PBEsol predicts that a neutral vacant Zr site (VZr) in ZrPd2 in I4/mmm (27-atom cell) has a mean outward shift of the defect site's first shell of neighbours of 0.016 Å and a largest shift of a host atom of 0.442 Å.

r2SCAN gives a neutral vacant Cr site (VCr) in Tl2Cr2PbO8 in R-3m (26-atom cell) a mean outward shift of the defect site's first shell of neighbours of -0.561 Å and a largest shift of a host atom of 1.392 Å.

r2SCAN predicts that neutral Sc on the Pd site (ScPd) (site 2 of 2) in ScHfPd6 in P6_3/mmc (32-atom cell) has a mean outward shift of the defect site's first shell of neighbours of 0.025 Å and a largest shift of a host atom of 0.203 Å.

r2SCAN gives a neutral vacant Cs site (VCs) in CsK3Cu2P2 in Pm (32-atom cell) a mean outward shift of the defect site's first shell of neighbours of -0.152 Å and a largest shift of a host atom of 0.768 Å.